Ti5Al2C3 (R-3m) / r2SCAN / line resistivity at 8 nm linewidth and 300 K (square cross-section, r2SCAN with any spin-orbit coupling correction): 20.0 μΩ-cm / Drude momentum relaxation time of electrons at 300 K in r2SCAN, with any spin-orbit coupling correction included: 26.3 fs / phonon-limited resistivity at 77 K from the Ziman formula (r2SCAN, including any spin-orbit correction): 0.94 μΩ-cm / r2SCAN plasma energy including any spin-orbit correction: 3.45 eV / d ln ρ_e-ph/dT at T = 300 K (r2SCAN, SOC-corrected where applicable): 0.453 % per K / electrical resistivity anisotropy ratio (max/min): 7.07
LaCu2In2 (001) surface (#129) / r²SCAN+rVV10 / specific surface energy: 1.35 J/m2